Formula & Space group & System & Theory & Remark & Result \\
\hline
gaseous ZrCl3(NHtBu) & - & name: (tert-butylamido)trichlorozirconium & binary-encounter-Bethe (BEB) theory on Hartree-Fock orbitals with an ωB97M-V threshold & not checked against measurements; Hartree-Fock's electronic state may differ from DFT's & total electron-impact ionization cross section at 10 eV 0.0771 Å²; total electron-impact ionization cross section at 12 eV 0.351 Å²; total electron-impact ionization cross section at 15 eV 2.27 Å²; total electron-impact ionization cross section at 20 eV 8.03 Å²; total electron-impact ionization cross section at 30 eV 16.2 Å²; total electron-impact ionization cross section at 50 eV 23.0 Å² \\
an O vacancy near the interface of SiO2 on Si(001) (model 3) & - & 0.3 Å into the Si from interface 1, at a site bonded to 2 Si & r²SCAN & one site in one model; shallow levels aren't counted & stable charge across the gap of Si 0.00 e \\
surface Os vacancy on Os/Si-terminated OsSi(110) (CsCl structure) & - & unreconstructed & RPBE + transition-state theory with r2SCAN vibrations & the same calculation in r2SCAN missed its lab check on pure metals' adatoms; this ideal face wouldn't be stable in equilibrium & log10 of the defect's own diffusion coefficient in cm²/s at 300 °C (across [001]) -27.3 \\
a-SiO$_{2}$ with an OH site density of 4.1 sites/nm² & - & inhibitor layer of dichlorodimethylsilane (bound by SiMe2Cl2 + H* → SiC2H6Cl* + HCl), 1.45 nm² surface unit cell, packing density 0.7 molecules/nm² & r2SCAN+rVV10 & one patch of a glass that a learned potential made; the slab has a lower form; this layer may not form & mean length of the Si-O bonds to the surface 1.62 Å; mean Bader charge of a molecule's largest adsorbed fragment 0.89 e; change in the cell's dipole moment from the uninhibited surface (positive if its positive end points outward) 0.19 e Å \\
loss of one H atom from adsorbed CH$_{3}$NHCH$_{2}$ to the W(110) surface, leaving CH$_{3}$NHCH* and H* & - & - & rev-vdW-DF2 & - & C-H distance in the transition state (breaking bond) 1.61 Å; magnitude of the transition state's imaginary frequency (rigid slab) 935 cm-1; net Bader charge on the adsorbate in the transition state -0.71 e; zero-point correction to the forward barrier -0.17 eV \\
half-Heusler MgPdSb & F$\bar{4}$3m, No. 216 & - & r²SCAN & not checked against measurements & Fermi surface area summed over both spins 26.8 Å⁻²; mean Fermi velocity 9.20 ×10⁵ m/s; density of states at the Fermi level 0.400 states/(eV atom) \\
orthorhombic ZrSb$_{2}$ & Pnnm, No. 58 & after r2SCAN structural relaxation, unit cell with c < a < b & HSE06 + Boltzmann transport with a constant relaxation time & the same calculation in r2SCAN missed its lab check on Hall coefficients for a constant mean free path; the mean Hall coefficient's sign depends on the scattering that is assumed; so anisotropic that a polycrystal's value can lie far from the mean & ordinary weak-field Hall coefficient at 295 K (negative if electron-like) (field along a) -11.9 ×10⁻¹⁰ m³/C; ordinary weak-field Hall coefficient at 295 K (negative if electron-like) (field along b) -8.98 ×10⁻¹⁰ m³/C; ordinary weak-field Hall coefficient at 295 K (negative if electron-like) (field along c) -58.7 ×10⁻¹⁰ m³/C; ordinary weak-field Hall coefficient at 295 K (negative if electron-like) (averaged over directions) -26.5 ×10⁻¹⁰ m³/C \\
V_O near the nitrided SiO$_{2}$/polar-face 4H-SiC interface & - & nitrided SiO$_{2}$/4H-SiC(0001) interface 1 (Si face), 3.0 Å into the a-SiO$_{2}$, site coordinated by 2 Si & HISS & one site in one model; a metastable level in HSE06; the same calculation in HSE06 missed its lab check & transition level above valence band of 4H-SiC (+1/0) 0.85 eV \\
HCl on Mo/N-terminated β-Mo$_{2}$N(001) & - & - & r2SCAN+rVV10//rev-vdW-DF2 & the same calculation in rev-vdW-DF2 missed its lab check on binding energies; some starts fell apart, so it may be short-lived & harmonic free energy of adsorption at 10 Pa (200 °C) 0.45 eV; harmonic free energy of adsorption at 10 Pa (300 °C) 0.64 eV; harmonic free energy of adsorption at 10 Pa (400 °C) 0.83 eV \\
Ir(111) surface with a 1/4 ML (2×2) oxygen overlayer in fcc hollow sites & - & F atom (bonded to Ir of the surface) of reacted CF2 (split into CF (on Ir and O) and F (on Ir)), coverage = 0.98/nm2 & r2SCAN ΔSCF on r2SCAN+rVV10 geometries & not checked against measurements; other products may be lower & core-level F 1s binding-energy shift (relative to F bonded to C in gaseous CF2, after adding the adsorbate-free surface's work function) -7.90 eV; initial-state part of the F 1s shift (relative to F bonded to C in gaseous CF2, after adding the adsorbate-free surface's work function) -3.30 eV; final-state (screening) part of the F 1s shift (relative to F bonded to C in gaseous CF2, after adding the adsorbate-free surface's work function) -4.60 eV \\
a Ge dangling bond (backed by three Si) near the interface of SiO2 on relaxed Si0.75Ge0.25(001) & - & 0.5 Å into the Si0.75Ge0.25 from interface 2, total charge 0, reaction: Ge• + H2 → Ge-H + H & HSE & one path at one site in one model; the end is hardly a minimum; this method missed its lab check & energy of the final state relative to the neutral dangling bond alone and H2 in the gas 1.42 eV \\
tetragonal Hf$_{2}$Si & I4/mcm, No. 140 & Hf-site vacancy (V$_{Hf}$) & GGA-PBEsol & the same calculation in r2SCAN missed its lab check on diffusion in compounds & effective formation energy (stoichiometric crystal at 300 °C) 4.01 eV \\
L12 ZrRh3 & Pm-3m & - & LAK & not checked against measurements & ballistic conductance per area (across the (001) plane) 0.972 ×10¹⁵ S/m²; ballistic conductance per area (across the (110) plane) 1.00 ×10¹⁵ S/m²; ballistic conductance per area (across the (111) plane) 1.04 ×10¹⁵ S/m²; ballistic conductance per area (mean over all planes) 1.01 ×10¹⁵ S/m² \\
CrO$_{2}$⁻ formation by electron attachment to gas-phase CrO$_{2}$Br with loss of a neutral bromine atom & - & - & B2GP-PLYP-D3(BJ)//ωB97X-D3(BJ) & not checked against measurements; spin-contaminated & thermochemical threshold energy at 0 K 1.32 eV \\
a-Al$_{2}$O$_{3}$ with an OH site density of 7.2 sites/nm² & - & reaction O-H* + Mo(PhEt)2 → O-Mo(PhEt)(PhEt·H)* (Mo(PhEt)2 = bis(ethylbenzene)molybdenum) at a full inhibitor layer of ethanol (bound by EtOH + OH* → C2H5O* + H2O; 5.4 per nm²), 1.11 nm² of surface per supercell & optB88-vdW//r2SCAN+rVV10 & not checked against measurements; a spectator ligand has slipped on or left its metal; crowded by its periodic images; from a constrained structure, not a true saddle; one patch of a glass that a learned potential made; the slab has a lower form & activation barrier (from the adsorbed state) 3.38 eV \\
electron-induced heterolytic cleavage ZnCl$_{2}$(CO) → ZnCl(CO)⁺ + Cl⁻ in the gas phase & - & - & ωB97M-V//ωB97X-D3(BJ) & not checked against measurements & thermochemical threshold energy at 0 K 8.03 eV \\